DFT results

## an O vacancy holding one H in amorphous In-Ga-Zn oxide (In:Ga:Zn = 1:1:2)
HISS results
remark: a learned potential made the glass; not checked against measurements; some of its traps are shallow in r2SCAN, and may ionise in a larger cell
site-to-site standard deviation of the +1/-1 thermodynamic transition level: 0.29 eV
standard deviation of the (+1/-1) charge transition level over sites, after any downhill hop in each charge state: 0.31 eV

## free pair of neutral beryllium and rhenium atoms, lowest electronic state found
scalar-relativistic r²SCAN results
energy separation of the two lowest-lying electronic configurations found at an internuclear distance of 0.15 Å: 0.94 eV
energy separation of the two lowest-lying electronic configurations found at an internuclear distance of 0.2 Å: 0.47 eV
energy separation of the two lowest-lying electronic configurations found at an internuclear distance of 0.25 Å: 0.01 eV
energy separation of the two lowest-lying electronic configurations found at an internuclear distance of 0.3 Å: 0.68 eV
energy separation of the two lowest-lying electronic configurations found at an internuclear distance of 0.9 Å: 0.69 eV
energy separation of the two lowest-lying electronic configurations found at an internuclear distance of 1 Å: 0.13 eV

## gaseous CHFCl, name: chlorofluoromethyl radical
CCSD(T)//ωB97X-D3(BJ) results
adiabatic IE: 8.41 eV
electron affinity E(optimized neutral) − E(optimized anion): 1.15 eV

## wurtzite AlN (P63mc), vacancy of N, charge +2, spin 1/2, about C3v symmetry, nucleus: N with 4 Al at 1.84 to 1.91 Å, 1.84 Å from the atom with the most spin, mean of 3 alike
HSE results
¹⁴N principal hyperfine coupling constant (smallest in magnitude): 3.54 MHz
intermediate-magnitude principal value of the ¹⁴N hyperfine tensor: 3.61 MHz
¹⁴N hyperfine A-tensor eigenvalue with the largest absolute value: 8.61 MHz
core-polarization contribution to the ¹⁴N isotropic hyperfine coupling constant: -1.50 MHz